Sc3AsTe (space group P2_1/m, monoclinic), substitutional Bi impurity at the Sc site (12-fold site), 1 in 18; HSE06 hybrid DFT; substitutional energy: 0.53 eV
Cu2Sb2S5 (space group C2/m, monoclinic), isolated sheet, 2 layers; r2SCAN+D3(BJ)-ATM+SOC; density of electronic states g(E) within roughly 0.2 eV on either side of the Fermi level: 0.545 states/eV per atom
Ca2Pt2GaSn3 (space group Cm), (010) surface, 10.9 Å film; DFT (PBEsol); average nearest-neighbor distance: 2.727 angstrom; height difference between the highest and lowest nuclei in the film: 9.209 angstrom; smallest interatomic separation: 2.490 angstrom
Al5PtCo4 (space group P4/mmm, tetragonal), (110) facet, 7.9 Å film; DFT-LDA; density of electronic states g(E) within roughly 0.2 eV on either side of the Fermi level: 0.791 states/eV per atom; DOS spin polarization near EF: -0.99 %; maximum local spin moment: 0.194 μ_B